Calculated properties

Crystal, Space group, Method, Remark, Enthalpy of mixing ΔH_mix from the P-4m2 end members Zr2IrPtCu2Al2 and Zr2CoPtCu2Al2 [meV atom⁻¹]
Zr4CoIrPt2Cu4Al4, I-42m, HISS, doubtful: it includes the strain energy of another functional's geometry, -3.175